First-principles data

crystal, symmetry, method, magnetic moment [μB/atom]
Li4MgSeS2, R-3m, HSE06, 0.00